{"formula": "orthorhombic C4H10NO5Re", "sg": "Pca21", "xc": "HSE06+D3", "calculated minimum direct band gap [eV]": 5.321}
{"formula": "trigonal TaZrScO6", "sg": "P-31c", "xc": "HSE06", "calculated minimum direct band gap [eV]": 5.294, "directionally averaged hole effective mass (harmonic mean) [mₑ]": 1.095}
{"formula": "orthorhombic AlGa3PAs3", "sg": "Pmm2", "case": "+1.5% axial strain in the [100] direction", "xc": "MGGAC", "calculated minimum direct band gap [eV]": 2.091}
{"formula": "orthorhombic Be2Cd3S5", "sg": "Imm2", "xc": "HSE06", "calculated minimum direct band gap [eV]": 2.916}